Simulation summary

We ran HSE on N substituting for O near the a-Al2O3/a-InGa3Zn2O8 interface (1.1 Å into the amorphous InGa3Zn2O8 from interface 1, at a site bonded to 2 Ga + 1 In) (remark: one site in one model; the glass itself may hold the carrier; includes a wider rearrangement of the stack; not converged with the cell's size; this method missed its lab check; includes rebonding) and found that its vertical charge transition level above the VBM of amorphous InGa3Zn2O8 (charge +3 → +2) is 3.60 eV, its reorganization energy in the final charge state, q = +3 → +2 is 1.61 eV, its vertical charge transition level above the VBM of amorphous InGa3Zn2O8 (charge +2 → +3) is 0.11 eV, its reorganization energy in the final charge state, q = +2 → +3 is 1.87 eV and its mass-weighted structural difference between the equilibrium geometries in charge states +3 and +2 is 10.7 amu^½ Å.